| compound | symmetry | functional | result |
|---|---|---|---|
| Ti2BN | Cmcm | r2SCAN meta-GGA | energy of formation -1.45 eV per atom |
| CaYIO6 | P-31c | r2SCAN meta-GGA | electronic permittivity by r2SCAN 3.30 |
| Be35NiSe36 | P1 | r2SCAN meta-GGA | shear modulus 37 GPa; Young's modulus 92 GPa |
| ordered Mg0.5Hg0.5O | R-3m, #166 | an optimally tuned hybrid (PBE-based, with a spin-orbit correction) | theoretical excess of the least direct gap over the band gap, by the optimally tuned hybrid 0.53 eV |